First-principles data

Calculations on a neutral native cadmium interstitial in ordered CdTe$_{0.75}$Se$_{0.25}$ in P$\bar{4}$3m (32-atom cell) with vdW-DF-C09 yield a max. atomic spin moment m$_{s}$ of 0.000 μB. With DFT (PBE), we obtain for the (110) surface of CrVO4 in I41md (9.1 Å film) a max. atomic spin moment m$_{s}$ of 2.560 μB. Calculations on a cadmium atom occupying a gallium lattice site in a sheet of ordered In$_{0.5}$Ga$_{0.5}$Te (1 in 9) with HSE06@PBE yield a max. atomic spin moment m$_{s}$ of 0.060 μB. Calculations on a niobium atom occupying a hafnium lattice site in GeHfO$_{8}$TiZr in I$\bar{4}$ (1 in 4) with DFT (PBEsol) (remark: doubtful) yield a max. atomic spin moment m$_{s}$ of 0.499 μB. Calculations on a neutral Sn vacancy (6-fold site) in spinel Sn3N4 in Fd-3m (28-atom cell) with DFT (PBEsol) yield a max. atomic spin moment m$_{s}$ of 0.404 μB. With DFT-LDA, we obtain for a neutral selenium-site vacancy in a sheet of GeSSe (under -1% of biaxial strain in its plane, 36-atom cell) a max. atomic spin moment m$_{s}$ of 0.000 μB. With HSE06 hybrid DFT, we obtain for a freestanding sheet of chromium(III) oxide chloride in Pmmn (1 layer) a max. atomic spin moment m$_{s}$ of 2.910 μB. With DFT (PBE), we obtain for the (001) surface of MnGaGe in P4/nmm (5.9 Å film) a max. atomic spin moment m$_{s}$ of 2.303 μB. Calculations on FeKLaO$_{6}$Ta in P4mm with HSE06 hybrid DFT (remark: not the ground state) yield a max. atomic spin moment m$_{s}$ of 4.026 μB. With LDA (VWN), we obtain for neutral rhodium on the scandium site in CsCl-type RhSc (32-atom cell) a max. atomic spin moment m$_{s}$ of 0.001 μB. Calculations on alpha′-CoFe with WC yield a max. atomic spin moment m$_{s}$ of 2.602 μB. When it is measured, the ordered moment is 2.8 μB (for Fe, ordered alloy, approximate, neutron diffraction and magnetization). With HSE03, we obtain for rutile vanadium(IV) oxide in P4$_{2}$/mnm a max. atomic spin moment m$_{s}$ of 0.844 μB.